{"formula": "amorphous SiO2 with 4.1 Si-CH3 groups/nm²", "case": "reaction HfCp(NMe2)3 → Hf(C5H5)(NMe2)2* + NMe2* (opening one of the surface's Si-O bonds; HfCp(NMe2)3 = (cyclopentadienyl)tris(dimethylamido)hafnium), A = 1.45 nm², P = 10 Pa", "xc": "transition-state theory on r²SCAN+rVV10", "remark": "this method missed its lab check on sticking probabilities; an unconfirmed saddle; may include the release of crowding strain; one patch of a glass that a learned potential made; the slab may have a lower form; with estimated vibrations", "Arrhenius activation energy of the reaction from the adsorbed state (250 °C) [eV]": 1.16, "log10 of the prefactor of the reaction from the adsorbed state in s⁻¹ (250 °C)": 12.0, "log10 of the rate constant of the reaction from the adsorbed state in s⁻¹ (250 °C)": 0.9, "log10 of the reverse rate constant in s⁻¹ (250 °C)": 5.8, "log10 of the forward rate per site in s⁻¹, ignoring the reverse reaction (250 °C)": -7.5}
{"formula": "surface reaction SiF2_ads → SiF_ads + F_ads on single-crystal Mo(111)", "xc": "rev-vdW-DF2", "remark": "this method missed its lab check", "activation barrier from the adsorbed reactant [eV]": 0.24, "energy of the transition state relative to the gas-phase reactant [eV]": -2.76}